First-principles data

H transfer from HCOOH* to Me-amd* to form HMe-amd* and HCOO* on Ir(111), HMe-amd: N,N'-dimethylacetamidine, Me-amd: N,N'-dimethylacetamidinate by rev-vdW-DF2 (remark: this method missed its lab check) → barrier height from the separately adsorbed reactants 0.39 eV
clean (0001) surface of ruthenium, reaction [C6H5N]H* + Ru(dmpd)2 → [C6H5N]Ru(dmpd)* + Hdmpd (Ru(dmpd)2 = bis(2,4-dimethylpentadienyl)ruthenium) at a full inhibitor layer of aniline (bound by aniline → C6H6N* + ½ H2; 1.9 per nm²), in-plane cell area 1.57 nm², pressure of the gas 10 Pa by transition-state theory on r2SCAN+rVV10 (remark: not checked against measurements; a spectator ligand has slipped on or left its metal; with estimated vibrations) → log10 of net reaction events per site per second at 150 °C, disregarding competing reactions -15.9, log10 of net reaction events per site per second at 250 °C, disregarding competing reactions -13.4, log10 of net reaction events per site per second at 350 °C, disregarding competing reactions -11.7
missing O atom with N added, near the boundary of amorphous HfO2 on amorphous InGa3Zn2O8, within non-crystalline HfO2, 0.1 Å from interface no. 2 by HISS (remark: one site in one model; the glass itself may hold the carrier; includes a wider rearrangement of the stack; the same calculation in HSE06 missed its lab check) → E(+1/-1) − E_V, with E_V of amorphous InGa3Zn2O8 2.98 eV
2-atom molybdenum nucleus on the clean MgO(100) surface, most stable cluster geometry obtained, surface reaction not included by r2SCAN+rVV10 (remark: this method missed its lab check) → energy per atom to break the cluster up completely into isolated adatoms on the surface 1.44 eV, reaction energy for cluster(N) → cluster(N−1) + isolated adatom, all adsorbed 2.87 eV, energy per atom relative to the bulk metal 3.91 eV, E_b = (E_slab + n E_atom − E_cluster/slab)/n 2.07 eV
solute Re at a Σ = 3 (110) twist boundary in BCC Mo, one segregated atom for every 0.84 nm² of boundary by GGA-PBEsol (remark: only its sign in r2SCAN was checked against measurements) → ΔW_sep per solute atom (Rice-Wang), solute at the most stable site of either fracture surface, negative for embrittlement 0.14 eV
coherently strained Pd on Ta(110) by RPBE (remark: the same calculation in r2SCAN+rVV10 missed its lab check on wetting; this method wrongly makes the bulk metal magnetic) → formation energy per atom of monolayer 1 relative to the unstrained bulk metal (negative = wetting) -1.20 eV, formation energy per atom of monolayer 2 relative to the unstrained bulk metal 0.26 eV, formation energy per atom of monolayer 3 relative to the unstrained bulk metal 0.13 eV, change in surface energy on adding the first monolayer, relative to the bulk metal -2.43 J m⁻²
wurtzite AlN [P63mc], Gd on Al's site, neutral by r²SCAN → off-centre shift of gadolinium relative to the lattice site 0.04 Å
gas-phase reaction PMe2(SiH3) → PMe2 + SiH3 by a collision-limit estimate on ωB97M-V//PBE0-D3(BJ) (remark: not checked against measurements) → log10 of the upper limit to the high-pressure-limit rate constant (s⁻¹) at 200 °C -13.7, log10 of the upper limit to the high-pressure-limit rate constant (s⁻¹) at 300 °C -8.1, log10 of the upper limit to the high-pressure-limit rate constant (s⁻¹) at 400 °C -4.3
Ti(cyclo[CCHCHCHCH])(N(CH3)2)3 adsorbed on N/Ti-terminated TiN(100) by optB88-vdW//rev-vdW-DF2 (remark: the same calculation in rev-vdW-DF2 missed its lab check) → formation energy relative to Ti(s), CH4(g), NH3(g) and H2(g) 6.85 eV
HfSiO4 (amorphous), one Ne atom by rev-vdW-DF2 on r2SCAN+rVV10 geometries (remark: not checked against measurements; a learned potential made the glass) → solution energy at the most stable site (relative to the free gas, negative if bound, median of 5 cells) -0.12 eV
*CH3CH(CH3)NC(CH3)(O)NCH(CH3)CH3 → *CH3CH(CH3)NC(CH3)(O)NC(CH3)CH3 + *H over Co(0001) by harmonic transition-state theory on optB88-vdW//rev-vdW-DF2 (remark: the same calculation in rev-vdW-DF2 missed its lab check on barriers) → log10 of the forward rate constant in s⁻¹ at 200 °C 8.6, log10 of the forward rate constant in s⁻¹ at 300 °C 9.3, log10 of the forward rate constant in s⁻¹ at 400 °C 9.8, log10(k_rev/s⁻¹) at 300 °C, per site at unit coverages 4.9
4-atom Ag cluster on H-covered Si(100)-(2×1), each dimer atom bearing one H, prior to any reaction with the substrate by HSE06+D3(BJ)//r2SCAN+rVV10 (remark: the same calculation in r2SCAN+rVV10 missed its lab check; rests on an intact structure that is metastable against reacting with the surface; the flat form isn't level) → energy of the heaped or upright form less the flat-lying form 0.07 eV
reaction of HCl with GaF2(H2O)–OGa(OH)2(H2O) (model compound for Ga2O3) that cleaves the Ga–O linkage in aqueous solution, route starting with metal binding of the new group, in 1 M pre-associated etchant with 3 extra explicit solvent waters by B3LYP-D4/C-PCM (remark: this method missed its lab check; the metal has fewer neighbors than in many solids, so may react far more easily than its film; the metal may hold too few waters; ωB97M-V's barriers on metals are below measured ones; forms with a further bridge, which can be much lower, were left out) → free energy difference at 25 °C between the two points that fix the ωB97M-V barrier (upper minus lower) 31.5 kJ mol⁻¹
SiGe (F-43m) with 6.25% of the Ge atoms replaced by Sb (1.5×10²¹ cm⁻³), atomically ordered alloy, neutral dopants on a regular lattice, r2SCAN cell of the dopant-free crystal by r²SCAN (remark: not checked against measurements) → (E_F − E_CBM)_SOC − (E_F − E_CBM)_noSOC for the rigid-band pristine host with the same number of electrons 0.000 eV
the asymmetric 50.1° grain boundary (2 -3 0)/(-2 8 -7) (Σ39) in fluorite CoSi2 by r²SCAN (remark: a lower structure may exist) → largest-hole radius (distance to nearest atomic nucleus) 2.36 Å
otherwise unpassivated In0.25Ga0.75N(10-10) surface, reaction H* + H* → H2(g) (recombinative desorption) at two bonded surface atoms (Ga-H and N-H), 1.39 nm² supercell by HSE06-D3(BJ)//r2SCAN+rVV10 (remark: not checked against measurements; one random arrangement of the alloy) → ΔE_rxn (separated products) 1.96 eV, ΔE_rxn (adsorbed products, before desorption) 1.80 eV, energy of desorption of the gaseous product 0.16 eV
4H-SiC [P63mc, no. 186], Si-site vanadium, Wyckoff 2a site, 4-fold coordinated by C, mean neighbour distance 1.88 Å by DD-RSH-CAM → nearest-neighbor V-C distance (charge state +1) 1.90 Å, off-center distance of the V dopant, charge state +1 0.03 Å, nearest-neighbor V-C distance (charge state 0) 1.95 Å, off-center distance of the V dopant, charge state 0 0.05 Å, nearest-neighbor V-C distance (charge state -1) 2.02 Å, off-center distance of the V dopant, charge state -1 0.05 Å
the gas-phase dissociative electron attachment e⁻ + GeF2I2 → GeF2I + I⁻ by ωB97M-V//ωB97X-D3(BJ) (remark: not checked against measurements) → thermochemical onset at 0 K -0.51 eV
Si-terminated TiSi(210) (lattice constants b < c < a) with adsorbed SiBr by optB88-vdW//rev-vdW-DF2 (remark: the same calculation in rev-vdW-DF2 missed its lab check; some starts fell apart, so it may be short-lived) → formation energy referenced to gas-phase SiH4, HBr and H2 -1.27 eV
gaseous Hf(CH3)Cp2Cl by ωB97X-D3(BJ) → dipole moment μ 3.57 D
gas-phase dissociation BMe → B + CH3 by r2SCAN-D4//ωB97X-D3(BJ) (remark: not checked against measurements) → ΔE_diss(0 K) 3.73 eV
H_i near the SiO2/GaN interfaces (polar faces of GaN), a-SiO2 on N-face GaN(000-1), interface 2, 3.4 Å into the a-SiO2, 1 O neighbours for q = +1, 1 Ga for q = -1 by HISS (remark: one site in one model; shallow levels aren't counted; includes a wider rearrangement of the stack) → thermodynamically stable charge state for E_F at the GaN valence band maximum 1 e, charge state with the lowest formation energy for E_F at the CBM of GaN -1 e
gas-phase POCl2 fragmenting into POCl and atomic chlorine by B2GP-PLYP-D3(BJ)//ωB97X-D3(BJ) (remark: not checked against measurements) → ΔE_diss(0 K) 1.59 eV
diamond (100) surface, initially bare with (2×1) symmetric dimers, with 4.0 × 10¹⁴ O atoms/cm² adsorbed, 1.01 nm² supercell by r2SCAN+rVV10 (remark: a rebuilt layer, which a real surface needn't reach; its electronic state is in doubt; r2SCAN+rVV10's magnetism here may be an artefact; this method missed its lab check on level shifts) → change in vacuum level on surface modification, aligned to the potential in the slab interior 1.03 eV
gas-phase reaction Mg(tBu)2 → Mg(tBu) + tBu by ωB97M(2)//PBE0-D3(BJ) (remark: not checked against measurements) → bond dissociation energy at 298 K (as an enthalpy) 193.2 kJ mol⁻¹
OsSi [Pm-3m, no. 221], Os–Si vacancy pair by RPBE (remark: the same calculation in r2SCAN missed its lab check on diffusion in compounds) → effective defect formation energy in the stoichiometric compound at 300 °C 2.03 eV
aqueous-phase complexation reaction TaO(OH)3(H2O)2 + C2H6O2 ⇌ Ta(C2H4O2)(OH)3(H2O) + 2 H2O, ligand, in any protonation state: ethylene glycol by ωB97M-V/SMD//B3LYP-D4 with 12 explicit outer waters plus a DLPNO-CCSD(T) correction found without them (remark: not checked against measurements, and ωB97M-V/SMD's mean absolute error on binding constants is 1.8 log units) → log_10 K (25 °C) 2.1
amorphous HfO2 surface with an OH density of 6.7 nm⁻², HfCl4 adsorbed on a full inhibitor layer of ethanol (bound by EtOH + OH* → C2H5O* + H2O; 5.9 per nm²), surface cell area 1.19 nm² by transition-state theory on HSE06-D3(BJ)//r2SCAN+rVV10 (remark: not checked against measurements; one patch of a glass that a learned potential made; with estimated vibrations) → k_B T² d ln k_des/dT for molecular desorption at 250 °C 0.63 eV, common logarithm of k_des in s⁻¹ for the molecularly adsorbed species leaving intact at 150 °C 8.9, common logarithm of k_des in s⁻¹ for the molecularly adsorbed species leaving intact at 250 °C 10.4, common logarithm of k_des in s⁻¹ for the molecularly adsorbed species leaving intact at 350 °C 11.3
2-atom Ni cluster on bare distorted cubic TaN(100), most stable cluster geometry obtained, surface reaction not included by GGA-PBEsol (remark: the same calculation in r2SCAN+rVV10 missed its lab check; a soft, vacancy-free slab, unlike the real crystal) → energy per atom to break the cluster up completely into isolated adatoms on the surface 0.42 eV, reaction energy for cluster(N) → cluster(N−1) + isolated adatom, all adsorbed 0.84 eV, energy per atom relative to the bulk metal 1.08 eV, E_b = (E_slab + n E_atom − E_cluster/slab)/n 4.38 eV
the aqueous cleavage of the Si-Si bond of SiH-Si across the dimer of a nine-atom cage cut from Si(100) and capped with H (a cluster model of silicon) by F⁻, 3 further explicit waters, etchant at 1 mol/L, associative path by LC-ωPBE-D3(BJ)/SMD//B3LYP-D4 (remark: this method missed its lab check) → ΔG(separated reactants → reactant complex) at 25 °C 31.7 kJ mol⁻¹, Gibbs free energy of the first transition state (Si-F bond formation) relative to the separated reactants at 25 °C 80.1 kJ mol⁻¹, free-energy difference at 25 °C (first intermediate, an adduct, minus separated reactants) 64.5 kJ mol⁻¹, free energy of intermediate 2, with the bond cleaved and a new group on the centre, relative to the isolated reactants at 25 °C 82.9 kJ mol⁻¹, relative Gibbs energy of IM3 at 25 °C (bond broken, new group bound to the center, separated reactants = 0) 96.4 kJ mol⁻¹, ΔG_TS4 relative to the sum of the isolated reactants (H transfer, T = 25 °C) 101.3 kJ mol⁻¹
gas-phase dissociative electron attachment e⁻ + Ru(acac)2(CO)2 → Ru(acac)(CO)2⁻ + acac, acac: acetylacetonato by r2SCAN-D4//ωB97X-D3(BJ) (remark: not checked against measurements) → thermochemical onset at 0 K 1.29 eV
GeAsSe [Pnna], interstitial B, with the pure elements as reservoirs by HSE (remark: a lower state may be missing; not checked against measurements) → defect formation energy of the +3 charge state for E_F at the valence band edge 0.58 eV, defect formation energy of the -1 charge state for E_F at the valence band edge 3.99 eV